Crystal	Case	Functional	Remark	Binding energy relative to interstitial H 5.8 Å into amorphous InGaZn$_4$O$_7$, bound positive, Fermi level at the amorphous InGaZn$_4$O$_7$ valence band edge [eV]	E$_b$ (positive if bound) vs. interstitial H 5.8 Å into amorphous InGaZn$_4$O$_7$, E$_F$ at the conduction band minimum of amorphous InGaZn$_4$O$_7$ [eV]
substitutional Al on an Zn site with added H near the amorphous HfO$_2$/amorphous InGaZn$_4$O$_7$ interface	0.1 Å deep in a-InGaZn$_4$O$_7$, measured from interface 1	DFT-r2SCAN	one site in one model; not checked against measurements	0.48	0.48